DFT results

Within r2SCAN+rVV10, RbPSe3 [P3121] is found to have a ratio of bulk to shear moduli (K/G) of 2.27, a longitudinal sound velocity of 2.66 km/s, a transverse speed of sound of 1.40 km/s, an average elastic wave velocity vm of 1.56 km/s, a Debye temperature of 150 K and a lower limit of lattice thermal conductivity of 0.32 W m⁻¹ K⁻¹.

Within r²SCAN, Sc7InS5 [Cmcm] (remark: metallic, and in good metals electrons carry most of the heat) is found to have a ratio of bulk to shear moduli (K/G) of 1.85, a longitudinal sound velocity of 6.44 km/s, a transverse speed of sound of 3.61 km/s, an average elastic wave velocity vm of 4.02 km/s, a Debye temperature of 447 K and a lower limit of lattice thermal conductivity of 1.1 W m⁻¹ K⁻¹.